Computed values

- perovskite KMgF3: r2SCAN highest polar LO phonon frequency 567 1/cm
- Na3Tl3GeI8 (R-3m): r2SCAN+rVV10 root-mean-square displacement of Na along one axis at 0 K 0.080 Å, root-mean-square displacement of Tl along one axis at 0 K 0.050 Å, root-mean-square displacement of Ge along one axis at 0 K 0.056 Å, root-mean-square displacement of I along one axis at 0 K 0.051 Å
- RbBe2PH2 (Cmcm), T = 600 K: r2SCAN median mean free path of heat carriers 5.6 nm, median vg (heat carriers) 3.6 km/s, median τph (heat carriers) 1.2 ps
- dolomite-type CaCo(CO3)2: r2SCAN+U square root of the c-axis mean-square displacement (MSD) of O at 298 K 0.116 Å, r.m.s. amplitude of thermal vibration of O transverse to the c-axis at T = 298 K 0.092 Å
- SrZn3(CO3)4 (R32): r2SCAN formation energy -1.77 eV/atom
- Ho3Mn3Ga2Si (P-62m): r2SCAN vibrational free energy F_vib at T = 50 K 27 meV atom⁻¹, vibrational free energy F_vib at T = 100 K 23 meV atom⁻¹, vibrational free energy F_vib at T = 200 K 2 meV atom⁻¹, vibrational free energy F_vib at T = 298 K -31 meV atom⁻¹, vibrational free energy F_vib at T = 600 K -173 meV atom⁻¹, vibrational free energy F_vib at T = 1000 K -422 meV atom⁻¹
- BaIn2Te2S2 (Cccm), at 300 K: r2SCAN+rVV10 κL 1.4 W/m-K, lattice thermal conductivity κ_pure of isotopically pure material 1.4 W/m-K, κ_lat (grain size 100 nm) 1.1 W/m-K, phonon thermal diffusivity Dph 1.2 mm²/s, isochoric heat capacity Cv 1.19 MJ/(m³ K), heat-capacity-weighted mean anharmonic linewidth relative to frequency (%) 2.8
- DyAgTe2 (P-421m): r2SCAN + spin-orbit coupling (remark: The undoped crystal's own electrons and holes change the coefficient by 10 μV/K or more up to 10¹⁸ per cm³ at 900 K, and the second set's often at heavier doping and lower temperature too. Those values hang on the gap, and on giving electrons and holes the same relaxation time. r2SCAN usually makes a gap too narrow. In the DFT code and without spin-orbit coupling, HSE06 gives these bands a gap of 1.42 eV) 600 K conductivity-to-relaxation-time ratio (undoped) 0.00024 ×10¹⁸ per Ω m s, 900 K conductivity-to-relaxation-time ratio (undoped) 0.014 ×10¹⁸ per Ω m s
- Ti5Si3O (P63/mcm): r2SCAN plasma energy ħω_p along a 2.2 eV, plasma energy along the c axis 3.4 eV
- AsS2 (C2), at 300 K: r2SCAN+rVV10 median speed of heat-carrying phonons along the lowest-κ direction 1.1 km/s, median phonon scattering time for heat-carrying modes in the direction of poorest heat conduction 8.0 ps
- ordered Zr0.5Ti0.5S2 (C2/m): r2SCAN+rVV10 mean onsite force constant of the zirconium atoms 178 N/m, mean onsite force constant of the titanium atoms 129 N/m, mean onsite force constant of the sulfur atoms 129 N/m
- K2AgF4 (P21/c), T = 300 K: r2SCAN κL along a in a single 100 nm grain 1.2 W/m-K, lattice thermal conductivity along the b axis within a single 100 nm grain 1.1 W/m-K, κL along c in a single 100 nm grain 1.1 W/m-K